According to PBE, Cd2AsCl (P3m1, trigonal) (-3.6% (0001) biaxial strain, out-of-plane dimension fixed) has a mean distance to the nearest neighbour of 2.596 Å, a shortest distance from Cd to its first shell of neighbours of 2.531 Å and a longest distance from Cd to its first shell of neighbours of 2.776 Å.